ScIn2AlN4 in Amm2, Mg substituting for Sc, 1 in 4 by r²SCAN+D3(BJ) → M_tot per cell 1 μB, largest on-site spin moment 0.124 μB
β-cristobalite SiO2 in I-42d, Ir_Si, 12.5% Ir by r²SCAN → M_tot per cell 1 μB, largest on-site spin moment 0.489 μB
breyite (CaSiO3), Na_Ca (site 3 of 3), 1 in 6 by SOGGA → M_tot per cell 0.999 μB, largest on-site spin moment 0.212 μB
ZrCdF6 in Fm-3m, V_Zr⁰, 32-atom cell by r²SCAN+D3(BJ) → M_tot per cell 4 μB, largest on-site spin moment 0.474 μB